Simulation summary

Task: estimate the rev-vdW-DF2 result for the band of the antisymmetric Si-O stretch of O bonded to two Si (mixed with the rock of CH3 bonded to N; one mode per cell) at the reacting site after the step O-H* + SiMe3(NMe2) → O-SiMe2(NMe2)* + CH4 on amorphous SiO2 with 4.1 OH per nm² (1.5 nm² cell) (remark: one small patch, and a learned potential made the glass; the product may have lower forms).
Answer: mean length of the stretching bonds 1.633 Å

Task: estimate the r2SCAN+rVV10 result for the band of the antisymmetric N-H stretch of weakly hydrogen-bonded NH2 bonded to Si (5 modes per cell) at the reacting site before the step N-H* + Hf(NEtMe)4 → N-Hf(NEtMe)3* + HNEtMe on β-Si3N4(0001) with 6.0 NH2 and 6.0 NH per nm² (1.5 nm² cell).
Answer: mean length of the stretching bonds 1.011 Å, Cartesian force constant between the bond's two atoms (along the bond) 41.8 eV/Å² and hydrogen-bond length from H to N 2.24 Å

Task: estimate the DFT-PBEsol result for the band of the B-Cl stretch of Cl bonded to B (mixed with the Si-B stretch of B bonded to two Cl and Si; one mode per cell) at the reacting site after the step BCl3(g) → BCl2* + Cl* (at the two atoms of one dimer (bare Si and bare Si)) on otherwise hydrogen-saturated 2×1 silicon (001) surface (2.4 nm² cell) (remark: the product may have lower forms).
Answer: mean length of the stretching bonds 1.749 Å

Task: estimate the DFT-PBEsol result for the band of the antisymmetric Hf-Cl stretch of Cl bonded to Hf (2 modes per cell) at the reacting site after the step Ge-H* + HfCl4 → Ge-HfCl3* + HCl on H/Ge(100)-(2×1) at 1 ML coverage (one H on each dimerized Ge) (1.3 nm² cell) (remark: the product may have lower forms).
Answer: mean length of the stretching bonds 2.298 Å